| compound | symmetry | case | functional | result |
|---|---|---|---|---|
| Ba3IrO6 | P21/c, No. 14 | - | HSE06 | computed energy band gap 1.97 eV |
| (10-10) C4Mn3Mo9 surface | P63/mmc, No. 194 | - | r2SCAN | surface energy σ 2.39 J m⁻² |
| Cs4SnTe4 | P-43m | (100) surface | r2SCAN+rVV10 | surface energy σ 0.11 J m⁻² |
| HfNbSi2 | I4/mmm | - | r2SCAN | density 8.01 g cm⁻³; E_hull (compound itself excluded from the hull) 268 meV/atom; E_coh per atom 6.06 eV atom⁻¹; electronic density of states at the Fermi level N(E_F) 0.36 per eV per atom |